{"formula": "Co", "case": "(0001) film, about 12 Å thick, with iridium in place of the outermost cobalt", "xc": "PBEsol", "electronic DOS in a window of about ±0.2 eV centered on the Fermi energy [states/eV per atom]": 1.039, "spin polarization around the Fermi energy [%]": -21.38, "maximum local spin moment [μB]": 1.701}
{"formula": "NbWS2Se2", "sg": "#8", "case": "sheet, 1-layer", "xc": "LDA", "electronic DOS in a window of about ±0.2 eV centered on the Fermi energy [states/eV per atom]": 0.537}
{"formula": "NbWCr2N2", "sg": "P4/nmm", "case": "(100) surface, 9.0 Å film", "xc": "PW91", "remark": "doubtful", "electronic DOS in a window of about ±0.2 eV centered on the Fermi energy [states/eV per atom]": 0.679}
{"formula": "(110)-oriented CsCl-type RuAl surface", "case": "16.8 Å thin film", "xc": "PBEsol", "electronic DOS in a window of about ±0.2 eV centered on the Fermi energy [states/eV per atom]": 0.875}
{"formula": "(100)-oriented TiTaGe2Si2 surface", "sg": "#5", "case": "4.3 Å thin film", "xc": "PBEsol", "electronic DOS in a window of about ±0.2 eV centered on the Fermi energy [states/eV per atom]": 0.491}
{"formula": "Pt", "sg": "Fm-3m", "case": "(110) surface, 8.4 Å film", "xc": "PBEsol", "electronic DOS in a window of about ±0.2 eV centered on the Fermi energy [states/eV per atom]": 2.062}
{"formula": "(11-20)-oriented TiNbInC surface", "sg": "#187", "case": "4.7 Å thin film", "xc": "PBEsol", "remark": "doubtful", "electronic DOS in a window of about ±0.2 eV centered on the Fermi energy [states/eV per atom]": 0.557}
{"formula": "(111)-oriented L12 AuTi3 surface", "case": "7.0 Å thin film", "xc": "PBEsol", "electronic DOS in a window of about ±0.2 eV centered on the Fermi energy [states/eV per atom]": 1.518}
{"formula": "(101)-oriented LaRu2P2 surface", "sg": "#139", "case": "3.8 Å thin film", "xc": "LDA", "electronic DOS in a window of about ±0.2 eV centered on the Fermi energy [states/eV per atom]": 1.203}
{"formula": "MoGeSi", "sg": "I4mm", "case": "(110) surface, 11.5 Å film", "xc": "PBEsol", "electronic DOS in a window of about ±0.2 eV centered on the Fermi energy [states/eV per atom]": 0.538}
{"formula": "Ti2O", "case": "(10-11) film, about 11 Å thick, with Ni for the outermost Ti", "xc": "PBE", "electronic DOS in a window of about ±0.2 eV centered on the Fermi energy [states/eV per atom]": 0.759}
{"formula": "MnP-type NiSi", "xc": "PBEsol", "electronic DOS in a window of about ±0.2 eV centered on the Fermi energy [states/eV per atom]": 0.287}